Simulation summary

- Al2V4O13 in C2/m: hybrid DFT (HSE06) average volume per atom 11.5 Å3/atom